First-principles data

| formula | symmetry | method | calculated bandgap energy [eV] |
|---|---|---|---|
| Bi3GaS3Te3 | Pm | r²SCAN+rVV10 | 0.71 |